KCeI4 in C2/m was studied in HSE06, where its computed least direct gap equals 3.53 eV.